compound	case	theory	remark	result
T-phase (P42/nmc) ZrO2 (100) film with 8 layers of metal ions and vacuum on both sides	indexed on a 3.6 × 3.6 × 5.2 Å cell, 1×2 cell, bare	r²SCAN+rVV10	not checked against measurements; it may have no barrier to the lower form; only metastable	mean cation–O bond length for 2-coordinate O on the higher-vacuum-level side 2.06 Å; mean net atomic charge from Bader analysis for oxygen bonded to 2 cations at the surface with the higher vacuum energy level -1.26 e; mean cation–O bond length for 3-coordinate O on the higher-vacuum-level side 2.17 Å; mean net atomic charge from Bader analysis for oxygen bonded to 3 cations at the surface with the higher vacuum energy level -1.31 e
a free-standing (112) film of 8 cation layers cut from tetragonal (P42/nmc) HfO2	indexed on a 3.6 × 3.6 × 5.2 Å cell, 2×1 cell, bare	r²SCAN+rVV10	not checked against measurements; it may have no barrier to the lower form; only metastable	average surface M–O_2c bond length 2.02 Å; average Bader charge of 2-fold coordinated surface O -1.26 e; average surface M–O_3c bond length 2.10 Å; average Bader charge of 3-fold coordinated surface O -1.31 e
T-phase (P42/nmc) Hf0.5Zr0.5O2 (112) film with 12 layers of metal ions and vacuum on both sides	indexed on a 3.6 × 3.6 × 5.2 Å cell, Hf and Zr in alternate planes, bare	r²SCAN+rVV10	not checked against measurements; it may have no barrier to the lower form; only metastable	average surface M–O_2c bond length 2.02 Å; average Bader charge of 2-fold coordinated surface O -1.25 e; average surface M–O_3c bond length 2.11 Å; average Bader charge of 3-fold coordinated surface O -1.31 e
a free-standing (112) film of 6 cation layers cut from anatase (I41/amd) TiO2	at -2% biaxial strain, bare	r²SCAN+rVV10	not checked against measurements	average surface M–O_2c bond length 1.84 Å; average Bader charge of 2-fold coordinated surface O -1.08 e; average surface M–O_3c bond length 1.94 Å; average Bader charge of 3-fold coordinated surface O -1.14 e